When a selenium dopant on a phosphorus site (5-fold site) in N2P2Sn3 in P21/m (site fraction 1/8) is calculated with DFT (PBEsol), the density of states within about 0.4 eV of the Fermi level is 0.133 states/eV per atom.
We ran r2SCAN meta-GGA on a bismuth dopant on a zirconium site in ordered Zr0.25Ti0.75N in Cmmm (site fraction 1/4) and found that its density of states within about 0.4 eV of the Fermi level is 0.430 states/eV per atom.
When RhTe2 in Pa-3 is calculated with DFT (PBEsol), the density of states within about 0.4 eV of the Fermi level is 0.621 states/eV per atom.
We ran DFT-LDA on a carbon dopant on a nitrogen site (site 1 of 2) in Ga3N2P in P63mc (with 8.33% carbon) and found that its density of states within about 0.4 eV of the Fermi level is 0.064 states/eV per atom.
When a neutral vacancy on the titanium sublattice in MoSe2Te2Ti in P-6m2 (periodic cell with 24 atoms) is calculated with DFT-LDA, the density of states within about 0.4 eV of the Fermi level is 0.372 states/eV per atom.
We ran DFT-LDA on a neutral vacancy on the nitrogen sublattice in NTi in I4/mmm (+3% biaxial strain in the (001) plane, 32-atom supercell) and found that its density of states within about 0.4 eV of the Fermi level is 0.448 states/eV per atom.
We ran DFT (PBEsol) on a neutral native germanium interstitial in Ge3PbSi2 in P3m1 (periodic cell with 24 atoms) and found that its density of states within about 0.4 eV of the Fermi level is 0.221 states/eV per atom.
When AsGa6P2Sb3 in P31m is calculated with DFT-LDA, the density of states within about 0.4 eV of the Fermi level is 0.079 states/eV per atom.
When Pt substituting for Co in CoCuSi2 in Pmc21 (25% Pt) is calculated with DFT (PBE), the density of states within about 0.4 eV of the Fermi level is 0.323 states/eV per atom.
When a neutral vacancy on the tungsten sublattice in CMoSiW in P3m1 (periodic cell with 36 atoms) is calculated with DFT (PBEsol), the density of states within about 0.4 eV of the Fermi level is 0.542 states/eV per atom.
We ran DFT (PBEsol) on a bismuth dopant on a tin site (next to 4 Sn) in ordered Sn0.5Ge0.25Si0.25 in P3m1 (with 25% bismuth) and found that its density of states within about 0.4 eV of the Fermi level is 0.361 states/eV per atom.
When a tin dopant on a thallium site in GeLiTl in P63mc (with 25% tin) is calculated with SCAN, the density of states within about 0.4 eV of the Fermi level is 0.269 states/eV per atom.
We ran DFT-LDA on C4NbWZr2 in P-1 and found that its density of states within about 0.4 eV of the Fermi level is 0.325 states/eV per atom.
When a neutral C vacancy (site 3 of 3) in Ti2Ta2C3 in R3m (28-atom cell) is calculated with DFT (PBE) (remark: doubtful: the average over energy may be far from the value at the Fermi level itself, and can even change the other way), the density of states within about 0.4 eV of the Fermi level is 0.557 states/eV per atom.
When O substituting for N (site 4 of 5) in Ta4NbN5 in Amm2 (10% O) is calculated with DFT (PBEsol) (remark: doubtful), the density of states within about 0.4 eV of the Fermi level is 0.141 states/eV per atom.
We ran DFT (PBEsol) on a 2D sheet of S3SeSnTa and found that its density of states within about 0.4 eV of the Fermi level is 0.327 states/eV per atom and its energy of mixing from TaSnS4 and TaSnSe4 as such sheets is -3.350 meV/atom.